crystal  system  functional  remark  nuclear quadrupole coupling constant C_Q of ¹⁷O [MHz]  EFG tensor asymmetry
InGaZnO4 in the amorphous state  O atom (bonded to 2 In and 1 Ga; 3.85 Å from the defect) at interstitial H (charge -1; as a hydroxyl; nearest metals Ga at 2.5 Å, Ga at 2.7 Å, In at 2.8 Å, Ga at 3.2 Å and Zn at 3.2 Å)  DFT (r2SCAN)  such values missed their lab check; a learned potential made the glass; it may ionize in a larger cell; metals trap two of the electrons, and in HSE06 such forms are almost never as stable as charge +1; includes a lasting rearrangement of the glass  4.32  0.49